| Compound | Space group | Case | Method | Remark | Result |
|---|---|---|---|---|---|
| Al<sub>3</sub>N<sub>4</sub>Y | Cm, no. 8 | Ru<sub>Y</sub>, ordered alloy, chemical potentials referenced to the elemental phases | HSE06 | a hybrid suits this metal reservoir poorly; not checked against measurements | defect formation energy ΔH<sub>D</sub>,q (q = -1, E<sub>F</sub> = E<sub>V</sub>) 7.31 eV; defect formation energy ΔH<sub>D</sub>,q (q = -2, E<sub>F</sub> = E<sub>V</sub>) 10.84 eV |
| cuprite Cu<sub>2</sub>O | - | Mg<sub>Cu</sub>, best-case growth conditions for incorporation, μ_Mg = -4.38 eV and μ_Cu = 0 eV with the elemental standard states as zero | r²SCAN with HSE06 band edges + a hydrogenic model with r²SCAN's band mass | not checked against measurements | defect formation energy ΔH<sub>D</sub>,q (q = 0, E<sub>F</sub> = E<sub>V</sub>) 3.46 eV |
| ferroelectric LiTaO3 | R3c | Si on O's site, in the growth that favours it most, with chemical potentials relative to the elements of -0.76 eV for Si and -4.2 eV for O | r²SCAN with HSE06 band edges | not checked against measurements | defect formation energy ΔH<sub>D</sub>,q (q = -2, E<sub>F</sub> = E<sub>V</sub>) 15.52 eV |
| w-AlN | - | Ta<sub>i</sub>, at the chemical-potential limit giving the lowest formation energy, Δμ(Ta) = -0.18 eV (elemental reference) | r²SCAN with HSE06 band edges | a lower state may be missing; the guest may have taken a host atom's site; an unsure finite-size correction; not checked against measurements | defect formation energy ΔH<sub>D</sub>,q (q = +4, E<sub>F</sub> = E<sub>V</sub>) -0.32 eV |
| α-N<sub>4</sub>Si<sub>3</sub> | - | Li<sub>Si</sub>, Wyckoff 6c, CN = 4 (N), d<sub>avg</sub> = 1.74 Å, growth conditions minimizing the formation energy, with μ_Li − μ_Li(element) = -1.62 eV and μ_Si − μ_Si(element) = -1.6 eV | r²SCAN with HSE06 band edges | not checked against measurements | defect formation energy ΔH<sub>D</sub>,q (q = +3, E<sub>F</sub> = E<sub>V</sub>) 6.47 eV; defect formation energy ΔH<sub>D</sub>,q (q = +2, E<sub>F</sub> = E<sub>V</sub>) 6.56 eV; defect formation energy ΔH<sub>D</sub>,q (q = 0, E<sub>F</sub> = E<sub>V</sub>) 6.95 eV; defect formation energy ΔH<sub>D</sub>,q (q = -1, E<sub>F</sub> = E<sub>V</sub>) 8.10 eV |
| rhombohedral FOY | - | P<sub>F</sub>, chemical potentials referenced to the elemental phases | HSE06 | an unsure finite-size correction; not checked against measurements | defect formation energy ΔH<sub>D</sub>,q (q = +6, E<sub>F</sub> = E<sub>V</sub>) -8.67 eV |
| trigonal LiNbO<sub>3</sub> | - | F<sub>O</sub>, best-case growth conditions for incorporation, μ_F = -4.34 eV and μ_O = -3.56 eV with the elemental standard states as zero | r²SCAN with HSE06 band edges | not checked against measurements | defect formation energy ΔH<sub>D</sub>,q (q = +1, E<sub>F</sub> = E<sub>V</sub>) -3.57 eV; E<sub>form</sub> (E<sub>F</sub> at midgap) -1.05 eV |
| monoclinic O<sub>2</sub>Zr | - | Ag<sub>i</sub>, at the chemical-potential limit giving the lowest formation energy, Δμ(Ag) = 0 eV (elemental reference) | r²SCAN with HSE06 band edges | a lower state may be missing; an unsure finite-size correction; not checked against measurements | defect formation energy ΔH<sub>D</sub>,q (q = +3, E<sub>F</sub> = E<sub>V</sub>) -1.79 eV |
| C | Fd-3m | interstitial K, in the growth that favours it most, with chemical potentials relative to the elements of -0.47 eV for K | r²SCAN with HSE06 band edges | a lower state may be missing; not converged with the cell's size; not checked against measurements | defect formation energy ΔH<sub>D</sub>,q (q = +1, E<sub>F</sub> = E<sub>V</sub>) 25.81 eV; defect formation energy ΔH<sub>D</sub>,q (q = 0, E<sub>F</sub> = E<sub>V</sub>) 28.58 eV; E<sub>form</sub> (E<sub>F</sub> at midgap) 28.46 eV |
| α-GeTe | R3m | interstitial Au, with chemical potentials relative to the elements of 0 eV for Au | r²SCAN+rVV10 with HSE06 band edges + a hydrogenic model with r²SCAN's band mass | a lower state may be missing; not checked against measurements | defect formation energy ΔH<sub>D</sub>,q (q = 0, E<sub>F</sub> = E<sub>V</sub>) 1.71 eV |
| As2Se3 | C2/m | C on As's site, on the 4i site with 3 Se neighbours at a mean 2.47 Å, in the growth that favours it most, with chemical potentials relative to the elements of 0 eV for C and -0.31 eV for As | r²SCAN+rVV10 with HSE06 band edges | not checked against measurements | defect formation energy ΔH<sub>D</sub>,q (q = +1, E<sub>F</sub> = E<sub>V</sub>) 2.28 eV; defect formation energy ΔH<sub>D</sub>,q (q = 0, E<sub>F</sub> = E<sub>V</sub>) 3.28 eV; defect formation energy ΔH<sub>D</sub>,q (q = -1, E<sub>F</sub> = E<sub>V</sub>) 3.76 eV; E<sub>form</sub> (E<sub>F</sub> at midgap) 2.81 eV |
| ordered Hf<sub>0.5</sub>Zr<sub>0.5</sub>O<sub>2</sub> | Cmmm, no. 65 | F<sub>i</sub>, chemical potentials referenced to the elemental phases | HSE06 | a lower state may be missing; the guest may have taken a host atom's site; not checked against measurements | defect formation energy ΔH<sub>D</sub>,q (q = +1, E<sub>F</sub> = E<sub>V</sub>) -2.23 eV |
| zinc-blende CdS | F-43m | As on S's site, in the growth that favours it most, with chemical potentials relative to the elements of -0.1 eV for As and -1.38 eV for S | r²SCAN with HSE06 band edges + a polaron self-interaction correction | not checked against measurements | defect formation energy ΔH<sub>D</sub>,q (q = 0, E<sub>F</sub> = E<sub>V</sub>) 1.22 eV; E<sub>form</sub> (E<sub>F</sub> at midgap) 1.22 eV |
| cubic Y2O3 | Ia-3 | Ru on Y's site, on the 8a site with 6 O neighbours at a mean 2.28 Å, in the growth that favours it most, with chemical potentials relative to the elements of 0 eV for Ru and -6.8 eV for Y | r²SCAN with HSE06 band edges | not converged with the cell's size; not checked against measurements | defect formation energy ΔH<sub>D</sub>,q (q = +3, E<sub>F</sub> = E<sub>V</sub>) -3.85 eV |
| TeZn | F-43m, no. 216 | B<sub>Te</sub>, best-case growth conditions for incorporation, μ_B = 0 eV and μ_Te = -1.07 eV with the elemental standard states as zero | r²SCAN+rVV10 with HSE06 band edges + a hydrogenic model with r²SCAN's band mass | not checked against measurements | defect formation energy ΔH<sub>D</sub>,q (q = 0, E<sub>F</sub> = E<sub>V</sub>) 4.74 eV |
| CN<sub>4</sub>Si<sub>2</sub> | Aea2, no. 41 | Gd<sub>Si</sub>, μ_Gd = -4.99 eV and μ_Si = -2.98 eV, referenced to the elements | r²SCAN with HSE06 band edges | the host itself is unstable; the chemical potentials are unsure; not converged with the cell's size; the guest's 4f shell is frozen; not checked against measurements | defect formation energy ΔH<sub>D</sub>,q (q = +2, E<sub>F</sub> = E<sub>V</sub>) 4.36 eV; defect formation energy ΔH<sub>D</sub>,q (q = -1, E<sub>F</sub> = E<sub>V</sub>) 5.19 eV; E<sub>form</sub> (E<sub>F</sub> at midgap) 2.31 eV |
| anatase TiO2 | I41/amd | interstitial Cu, in the growth that favours it most, with chemical potentials relative to the elements of 0 eV for Cu | r²SCAN with HSE06 band edges | a lower state may be missing; not checked against measurements | defect formation energy ΔH<sub>D</sub>,q (q = +3, E<sub>F</sub> = E<sub>V</sub>) -5.88 eV; defect formation energy ΔH<sub>D</sub>,q (q = +2, E<sub>F</sub> = E<sub>V</sub>) -4.38 eV; defect formation energy ΔH<sub>D</sub>,q (q = +1, E<sub>F</sub> = E<sub>V</sub>) -1.65 eV; E<sub>form</sub> (E<sub>F</sub> at midgap) -0.75 eV |
| wurtzite GaN | P63mc | interstitial Mn, in the growth that favours it most, with chemical potentials relative to the elements of -0.39 eV for Mn | r²SCAN with HSE06 band edges | a lower state may be missing; the defect may not keep this charge in a larger cell; an unsure finite-size correction; not checked against measurements | defect formation energy ΔH<sub>D</sub>,q (q = +4, E<sub>F</sub> = E<sub>V</sub>) 1.29 eV |
| alpha-Ga<sub>2</sub>O<sub>3</sub> | - | Mg<sub>Ga</sub>, best-case growth conditions for incorporation, μ_Mg = -5.3 eV and μ_Ga = -3.53 eV with the elemental standard states as zero | r²SCAN with HSE06 band edges | not checked against measurements | defect formation energy ΔH<sub>D</sub>,q (q = +1, E<sub>F</sub> = E<sub>V</sub>) 1.84 eV; defect formation energy ΔH<sub>D</sub>,q (q = -1, E<sub>F</sub> = E<sub>V</sub>) 3.34 eV; E<sub>form</sub> (E<sub>F</sub> at midgap) 1.02 eV |
| ScAl7N8 | Cm | Ni on Sc's site, an ordered alloy, in the growth that favours it most, with chemical potentials relative to the elements of 0 eV for Ni and -3.33 eV for Sc | r²SCAN with HSE06 band edges | the host itself is unstable; the chemical potentials are unsure; the defect may not keep this charge in a larger cell; an unsure finite-size correction; not checked against measurements | defect formation energy ΔH<sub>D</sub>,q (q = +3, E<sub>F</sub> = E<sub>V</sub>) 0.04 eV |
| N<sub>5</sub>Ta<sub>3</sub> | Cmcm, no. 63 | La<sub>Ta</sub>, Wyckoff position 8f, coordinated by 6 N at 2.09 Å on average, μ_La − μ_La(element) = -2.82 eV and μ_Ta − μ_Ta(element) = -1.68 eV | r²SCAN with HSE06 band edges | not checked against measurements | defect formation energy ΔH<sub>D</sub>,q (q = +4, E<sub>F</sub> = E<sub>V</sub>) 1.23 eV; defect formation energy ΔH<sub>D</sub>,q (q = +3, E<sub>F</sub> = E<sub>V</sub>) 2.38 eV; defect formation energy ΔH<sub>D</sub>,q (q = +2, E<sub>F</sub> = E<sub>V</sub>) 3.54 eV; defect formation energy ΔH<sub>D</sub>,q (q = 0, E<sub>F</sub> = E<sub>V</sub>) 3.93 eV; defect formation energy ΔH<sub>D</sub>,q (q = -1, E<sub>F</sub> = E<sub>V</sub>) 5.79 eV; defect formation energy ΔH<sub>D</sub>,q (q = -2, E<sub>F</sub> = E<sub>V</sub>) 6.59 eV |
| diamond cubic Si | Fd-3m | P on Si's site, in the growth that favours it most, with chemical potentials relative to the elements of -0.36 eV for P and 0 eV for Si | r²SCAN with HSE06 band edges + a hydrogenic model with r²SCAN's band mass | not checked against measurements | defect formation energy ΔH<sub>D</sub>,q (q = 0, E<sub>F</sub> = E<sub>V</sub>) 0.81 eV |
| zircon (O<sub>4</sub>SiZr) | - | La<sub>Si</sub>, best-case growth conditions for incorporation, μ_La = -8.22 eV and μ_Si = -7.11 eV with the elemental standard states as zero | r²SCAN with HSE06 band edges | not converged with the cell's size; an unsure finite-size correction; not checked against measurements | defect formation energy ΔH<sub>D</sub>,q (q = +3, E<sub>F</sub> = E<sub>V</sub>) 3.21 eV |
| Ge4Se3S | P-1 | La on Ge's site, an ordered alloy, on the 2i site with 1 S + 2 Se neighbours at a mean 2.53 Å, in the growth that favours it most, with chemical potentials relative to the elements of -5.67 eV for La and 0 eV for Ge | r²SCAN+rVV10 with HSE06 band edges + a hydrogenic model with r²SCAN's band mass | not converged with the cell's size; not checked against measurements | defect formation energy ΔH<sub>D</sub>,q (q = 0, E<sub>F</sub> = E<sub>V</sub>) 2.01 eV |